{"formula": "TaAsO5", "sg": "P4/nmm", "xc": "MACE-MPA-0 (machine-learned potential)", "shear modulus (Hill average) [GPa]": 57.08, "Young's modulus (Hill average) [GPa]": 146.0, "elastic constant C11 [GPa]": 248.8, "elastic constant C12 [GPa]": 63.36, "elastic constant C13 [GPa]": 68.87, "elastic constant C33 [GPa]": 132.8}
{"formula": "Sr2ScAuO6", "sg": "Fm-3m", "xc": "MACE-MPA-0 (machine-learned potential)", "shear modulus (Hill average) [GPa]": 70.29, "Young's modulus (Hill average) [GPa]": 180.7, "elastic constant C11 [GPa]": 270.1, "elastic constant C12 [GPa]": 75.27, "elastic constant C44 [GPa]": 56.37, "Poisson's ratio (Hill average)": 0.285}
{"formula": "Ag5Ge", "sg": "C2/m, No. 12", "xc": "PET-OMat-S (machine-learned potential)", "shear modulus (Hill average) [GPa]": 15.72, "Young's modulus (Hill average) [GPa]": 44.34, "Poisson's ratio (Hill average)": 0.410, "longitudinal speed of sound in a polycrystal [km/s]": 3.298, "transverse speed of sound in a polycrystal [km/s]": 1.287, "elastic Debye temperature [K]": 166.2}
{"formula": "Cs2O2Zn", "sg": "Ibam, No. 72", "xc": "PBEsol", "shear modulus (Hill average) [GPa]": 7.07, "Young's modulus (Hill average) [GPa]": 19.48, "Poisson's ratio (Hill average)": 0.378, "longitudinal speed of sound in a polycrystal [km/s]": 2.559, "transverse speed of sound in a polycrystal [km/s]": 1.133}
{"formula": "Ag2GaZn", "sg": "Cmmm, No. 65", "xc": "MACE-MPA-0 (machine-learned potential)", "shear modulus (Hill average) [GPa]": 12.00, "Young's modulus (Hill average) [GPa]": 33.97, "Poisson's ratio (Hill average)": 0.416, "longitudinal speed of sound in a polycrystal [km/s]": 3.108, "transverse speed of sound in a polycrystal [km/s]": 1.179, "elastic Debye temperature [K]": 155.3}
{"formula": "CsLiO2Zn", "sg": "P3m1, No. 156", "xc": "MACE-MPA-0 (machine-learned potential)", "shear modulus (Hill average) [GPa]": 32.49, "Young's modulus (Hill average) [GPa]": 82.26, "elastic constant C11 [GPa]": 107.5, "elastic constant C12 [GPa]": 36.33, "elastic constant C13 [GPa]": 28.29, "elastic constant C33 [GPa]": 127.0}
{"formula": "CoCuNi2", "sg": "R-3m, No. 166", "xc": "PET-OMat-S (machine-learned potential)", "shear modulus (Hill average) [GPa]": 81.59, "Young's modulus (Hill average) [GPa]": 212.8, "elastic constant C11 [GPa]": 322.8, "elastic constant C12 [GPa]": 124.9, "elastic constant C13 [GPa]": 99.59, "elastic constant C33 [GPa]": 337.3}
{"formula": "TiW3", "sg": "Pm-3n, No. 223", "xc": "PET-OMAD-S (machine-learned potential)", "shear modulus (Hill average) [GPa]": 124.4, "Young's modulus (Hill average) [GPa]": 320.3, "elastic constant C11 [GPa]": 489.3, "elastic constant C12 [GPa]": 131.1, "elastic constant C44 [GPa]": 97.16, "Poisson's ratio (Hill average)": 0.287}